Simulation summary

crystal  space group  system  theory  remark  result
Al<sub>4</sub>PtGe (101)  P4/mmm  10.3 Å thick film  HSE06  -  mean density of states in a window of roughly ±0.2 eV centred on E<sub>F</sub> 0.132 states/eV per atom
AlFeKH<sub>6</sub>  C2  -  r²SCAN  -  unit-cell parameter a 4.294 Å; b-axis lattice constant 7.436 Å; unit-cell parameter c 5.834 Å; calculated density 2.281 g/cm^3; average nearest-neighbor distance 1.706 Å; average distance between Al and its 6 nearest neighbours 1.792 Å
Zr3TiPd12  P-3m1  -  rev-vdW-DF2  -  computed VBM–CBM gap 0.0 eV
Zn<sub>2</sub>HgCd<sub>3</sub>S<sub>6</sub>  P3m1  Al<sub>Cd</sub> (site 1 of 3), sublattice concentration 1/12  PET-OMAD-S (machine-learned potential)  -  substitution energy E<sub>sub</sub> -0.9 eV
ordered Sn<sub>0.25</sub>Si<sub>0.75</sub> (100)  Pmmn  12.1-Å-thick slab passivated with hydrogen  HISS+SOC  -  computed VBM–CBM gap 1.9 eV
AuYO<sub>2</sub> (10-10)  P6<sub>3</sub>/mmc  12.2 Å thick film  LDA  -  computed min. direct gap 2.664 eV
Ba3NbFe2O9  P-3m1  neutral Fe vacancy, 30-atom cell, from the pure elements  r²SCAN  doubtful  E<sub>f</sub> 5.2 eV
TaHfSe<sub>2</sub>Te<sub>2</sub>  P2/m  -  LDA  doubtful: it includes the strain energy of another functional's geometry  formation energy -0.8 eV atom⁻¹
Co2Al3  P-3m1  -  PBEsol  -  V/N 13 Å^3/atom
Mg6Zn2SeS5Te2  Fmm2  -  HSE06  -  calculated density 3.243 g/cm^3; average nearest-neighbor distance 2.478 Å; unit-cell parameter a 8.213 Å; b-axis lattice constant 8.309 Å; unit-cell parameter c 23.14 Å; average distance between Se and its 4 nearest neighbours 2.559 Å
Ni4AlGe  Pmc21  neutral Ni vacancy (next to 3 Al, 2 Ge and 8 Ni), 24-atom cell, from the pure elements  SevenNet-0 (machine-learned potential)  -  E<sub>f</sub> 0.8 eV
BiScSe<sub>3</sub>  P2<sub>1</sub>/m  -  HSEsol  -  computed min. direct gap 1.706 eV
CsI2Br  Pnma  (001) surface, 4.8 Å film  r²SCAN  -  computed VBM–CBM gap 2.5 eV
Cs₂TaF₂Br₄  C2/m, No. 12  neutral Taᵢ, 36 atoms per supercell  r²SCAN  -  mean density of states in a window of roughly ±0.4 eV centred on E<sub>F</sub> 0.281 states/eV per atom
Sn<sub>2</sub>RhLa (001)  Cmcm  4.6 Å thick film  PBEsol  -  vacuum work function 3.9 eV
Co<sub>2</sub>NbMg (110)  P4/mmm  8.6 Å thick film  PBEsol  -  average nearest-neighbor distance 2.485 Å; geometric slab thickness excluding atomic radii 6.784 Å; separation of the closest pair of atoms 2.356 Å
PtSn<sub>2</sub>HfSe<sub>8</sub>  Cm  -  HLE17  -  computed min. direct gap 1.125 eV
Ag<sub>3</sub>Au<sub>4</sub> (001)  Immm  10.0 Å thick film  PBEsol  -  mean density of states in a window of roughly ±0.2 eV centred on E<sub>F</sub> 0.266 states/eV per atom
RaO  P63/mmc  (11-20) surface, 11.6 Å film  r²SCAN  -  computed VBM–CBM gap 1.3 eV
SnPd<sub>2</sub>BaSb  P2<sub>1</sub>/m  -  r²SCAN  -  formation energy -0.8 eV atom⁻¹
AlCuZr  P-6m2  neutral V<sub>Zr</sub> (site 2 of 2), vs. pure elements, 36 atoms/cell  SOGGA  doubtful: it includes the strain energy of another functional's geometry  E<sub>f</sub> 3.7 eV
ordered AlGaSe<sub>2</sub>Te<sub>0.5</sub>S<sub>0.5</sub>  P1  -  LDA  doubtful: it includes the strain energy of another functional's geometry  formation energy referenced to the Pmm2 phases of Ga<sub>4</sub>Se<sub>4</sub>TeS and Al<sub>4</sub>Se<sub>4</sub>TeS 2.011 meV/atom
Sb<sub>2</sub>Te<sub>5</sub>  C2/m  nanosheet, 1-layer  rVV10  -  conduction band minimum below the vacuum level 4.4 eV
TaTi<sub>2</sub>ZrN<sub>4</sub>  P2/m  O<sub>N</sub> (next to 2 Ta, 3 Ti and 1 Zr), sublattice concentration 1/16  BEEF-vdW  doubtful: it includes the strain energy of another functional's geometry  substitution energy E<sub>sub</sub> -1.7 eV
Pt<sub>3</sub>Co (110)  P4/mmm  5.8 Å thick film  PET-OMat-S (machine-learned potential)  -  surface energy γ 2.1 J/m^2
Y4Ga2O  I4/mmm  (100) surface, 4.5 Å film  r²SCAN  doubtful: the gap is so narrow that the bands may be crossed or inverted  computed VBM–CBM gap 0.1 eV
TaZr<sub>4</sub>Hf<sub>3</sub>N<sub>8</sub>  R-3m  Bi<sub>Zr</sub> (site 1 of 2), sublattice concentration 1/8  HSE06  -  mean density of states in a window of roughly ±0.4 eV centred on E<sub>F</sub> 0.289 states/eV per atom
Zr<sub>4</sub>Hf<sub>3</sub>N<sub>7</sub>  C2/m  -  r²SCAN  -  mean density of states in a window of roughly ±0.4 eV centred on E<sub>F</sub> 0.314 states/eV per atom
Al<sub>3</sub>RhRu<sub>2</sub>  P-3m1  -  HSE06  -  mean density of states in a window of roughly ±0.4 eV centred on E<sub>F</sub> 0.298 states/eV per atom
Ge2Si  C2  (100) surface, 8.3 Å film, hydrogen-capped  HSE06  -  slab thickness between the outermost non-H nuclei 7.720 Å; minimum pair distance r<sub>min</sub> (H atoms omitted) 2.342 Å
Co<sub>4</sub>ScMgB<sub>4</sub>  P4/mmm  neutral Co<sub>B</sub> (site 1 of 2), vs. pure elements, 40 atoms/cell  PET-OMat-S (machine-learned potential)  -  E<sub>f</sub> 1.6 eV
Cu<sub>2</sub>BaTe<sub>2</sub>  Pnma  -  HSE03  -  computed width of the largest electronic gap close to E<sub>F</sub> 1.140 eV; computed E<sub>gap</sub> (HOMO-LUMO) 1.140 eV